Computed values

We ran r2SCAN on Ag5F [Cm] and found that its elastic constant C46 is -7.2 GPa.

When Sc3Ga3Al [C2/m] is calculated with r2SCAN, the elastic constant C44 is 70.2 GPa, the elastic constant C55 is 54.0 GPa, the elastic constant C66 is 61.1 GPa, the elastic constant C15 is 2.7 GPa, the elastic constant C25 is 0.3 GPa and the elastic constant C35 is 1.0 GPa.

When AuSnAs [C2] is calculated with r2SCAN+rVV10, the elastic constant C44 is 54.3 GPa, the elastic constant C55 is 45.6 GPa, the elastic constant C66 is 17.1 GPa, the elastic constant C15 is -22.0 GPa, the elastic constant C25 is -10.3 GPa and the elastic constant C35 is -46.3 GPa.

We ran r2SCAN on Sr2Cu2TeO6Br2 [P21/c] and found that its elastic constant C11 is 64.3 GPa, its elastic constant C12 is 38.2 GPa, its elastic constant C13 is 21.7 GPa, its elastic constant C22 is 149 GPa, its elastic constant C23 is 49.1 GPa and its elastic constant C33 is 117 GPa.

When Zr4TiZn5 [P4/mmm] is calculated with r2SCAN, the elastic constant C11 is 149 GPa, the elastic constant C12 is 93.1 GPa, the elastic constant C13 is 96.7 GPa, the elastic constant C33 is 154 GPa, the elastic constant C44 is 81.0 GPa and the elastic constant C66 is 84.2 GPa.

We ran r2SCAN on Zr2B [R-3m] and found that its elastic constant C11 is 270 GPa, its elastic constant C12 is 57.6 GPa, its elastic constant C13 is 64.8 GPa, its elastic constant C33 is 215 GPa, its elastic constant C44 is 36.7 GPa and its elastic constant C14 is 14.6 GPa.

When ZrSiSb2 [Pm] is calculated with r2SCAN, the elastic constant C11 is 133 GPa, the elastic constant C12 is 71.3 GPa, the elastic constant C13 is 42.3 GPa, the elastic constant C22 is 162 GPa, the elastic constant C23 is 44.1 GPa and the elastic constant C33 is 197 GPa.

When Pd9Bi2Sb [P4/mmm] is calculated with r2SCAN, the elastic constant C11 is 174 GPa, the elastic constant C12 is 128 GPa, the elastic constant C13 is 129 GPa, the elastic constant C33 is 176 GPa, the elastic constant C44 is 30.3 GPa and the elastic constant C66 is 29.0 GPa.

We ran r2SCAN on SrCaZn2Sn2 [P-3m1] and found that its elastic constant C11 is 123 GPa, its elastic constant C12 is 29.4 GPa, its elastic constant C13 is 21.2 GPa, its elastic constant C33 is 50.7 GPa, its elastic constant C44 is 31.1 GPa and its elastic constant C14 is 3.9 GPa.

We ran r2SCAN on Hf2ZrCo4Si4 [Immm] and found that its elastic constant C44 is 120 GPa, its elastic constant C55 is 134 GPa and its elastic constant C66 is 147 GPa.

We ran r2SCAN+rVV10 on CuZn2AlTe4 [I-42m] and found that its elastic constant C11 is 77.7 GPa, its elastic constant C12 is 43.7 GPa, its elastic constant C13 is 44.5 GPa, its elastic constant C33 is 77.5 GPa, its elastic constant C44 is 35.5 GPa and its elastic constant C66 is 35.1 GPa.

We ran r2SCAN+rVV10 on Sn2SeS [P21/m] and found that its elastic constant C11 is 35.5 GPa, its elastic constant C12 is 32.2 GPa, its elastic constant C13 is 18.4 GPa, its elastic constant C22 is 80.2 GPa, its elastic constant C23 is 15.1 GPa and its elastic constant C33 is 54.8 GPa.